First-principles data

| Compound | Space group | Case | Method | Nearest-neighbor Re-P distance (charge state +2) [angstrom] | Displacement of Re from the lattice site in charge state +2 [angstrom] | Nearest-neighbor Re-P distance (charge state +1) [angstrom] | Displacement of Re from the lattice site in charge state +1 [angstrom] | Nearest-neighbor Re-P distance (charge state 0) [angstrom] | Displacement of Re from the lattice site in charge state 0 [angstrom] |
|---|---|---|---|---|---|---|---|---|---|
| Al₃GaP₄ | No. 215 | substitutional Re impurity at the Ga site, ordered phase of the alloy | r²SCAN | 2.32 | 0.01 | 2.33 | 0.01 | 2.33 | 0.00 |